First-principles data

silver gallium aluminum oxide (Ag2GaAlO4) (space group P-6m2) (+0.8% isotropic strain within the (10-10) plane) was studied in PBE, where its strain energy E_s equals 1.468 meV/atom and its direction-averaged in-plane stress σ_ip (positive for tension) equals 2.682 GPa.

In5PAs4 (space group I-4) ((001) in-plane biaxial strain of +2%, no out-of-plane cell relaxation) was studied in SevenNet-0 (machine-learned potential), where its strain energy E_s equals 6.540 meV/atom and its direction-averaged in-plane stress σ_ip (positive for tension) equals 1.716 GPa.

Within PET-MAD-S 1.6 (machine-learned potential), Si2CGe (space group Pm) (-1.5% isotropic strain within the (001) plane) is found to have a strain energy E_s of 6.251 meV/atom and a direction-averaged in-plane stress σ_ip (positive for tension) of -4.553 GPa.

Within non-SCC DFTB (tight binding), orthorhombic tridymite (silicon dioxide) (space group C2221) (-2% isotropic strain within the (001) plane) is found to have a strain energy E_s of 2.482 meV/atom and a direction-averaged in-plane stress σ_ip (positive for tension) of -1.444 GPa.

cubic BaF2 (space group Fm-3m) (-1% biaxial strain in the (110) plane) was studied in PBE, where its strain energy E_s equals 1.477 meV/atom and its direction-averaged in-plane stress σ_ip (positive for tension) equals -0.930 GPa.

TiSiC2 (space group P63mc) (-3% uniaxial deformation along [0001]) was studied in PBE, where its strain energy E_s equals 10.71 meV/atom and its uniaxial stress (+ tensile, − compressive) equals -9.423 GPa.

InGa4AlN6 (space group P3m1) (-1% uniaxial strain along [0001]) was studied in PET-MAD-S 1.6 (machine-learned potential), where its strain energy E_s equals 1.207 meV/atom and its uniaxial stress (+ tensile, − compressive) equals -3.283 GPa.

A freestanding sheet of Mo3Se5S (+1.5% in-plane biaxial strain) was studied in PBE, where its strain energy E_s equals 5.437 meV/atom and its avg. in-plane σ_2D (tension > 0) equals 1.955 N/m.

barium zirconium titanium oxide (Ba2ZrTiO6) (space group P4/mmm) ([100] axis strained by +2.4%, remaining dimensions unchanged) was studied in LDA, where its strain energy E_s equals 7.327 meV/atom and its uniaxial stress (+ tensile, − compressive) equals 7.493 GPa.

Within rigid-ion Morse (force field), rutile-type zirconium oxide (+2.4% isotropic strain within the (001) plane) is found to have a strain energy E_s of 19.73 meV/atom and a direction-averaged in-plane stress σ_ip (positive for tension) of 10.03 GPa.

niobium antimonide (Nb3Sb) (space group Pm-3n) (+2% isotropic strain within the (111) plane) was studied in PET-OMat-S (machine-learned potential), where its strain energy E_s equals 8.597 meV/atom and its direction-averaged in-plane stress σ_ip (positive for tension) equals 3.683 GPa.

the Au-Cd-Sn compound Au10CdSn (space group C2) ((001) in-plane biaxial strain of +1.5%, no out-of-plane cell relaxation) was studied in SevenNet-l3i5 (machine-learned potential), where its strain energy E_s equals 5.827 meV/atom and its direction-averaged in-plane stress σ_ip (positive for tension) equals 3.166 GPa.

Within r2SCAN+rVV10, LaOBiS2 (space group P4/nmm) (-0.75% uniaxial strain along [110]) is found to have a strain energy E_s of 0.614 meV/atom and a uniaxial stress (+ tensile, − compressive) of -1.161 GPa.

ε-indium sulphide (+2% isotropic strain within the (10-10) plane) was studied in PBE, where its strain energy E_s equals 5.367 meV/atom and its direction-averaged in-plane stress σ_ip (positive for tension) equals 1.953 GPa.

Within rev-vdW-DF2, h-BN (space group P63/mmc) (+2.4% biaxial strain in the (0001) plane, other dimensions held) is found to have a strain energy E_s of 32.28 meV/atom and a direction-averaged in-plane stress σ_ip (positive for tension) of 23.14 GPa.

strontium titanium tin oxide (Sr2TiSnO6) (space group I4/m) ((001) in-plane biaxial strain of +2.4%, no out-of-plane cell relaxation) was studied in optB88-vdW, where its strain energy E_s equals 15.03 meV/atom and its direction-averaged in-plane stress σ_ip (positive for tension) equals 7.357 GPa.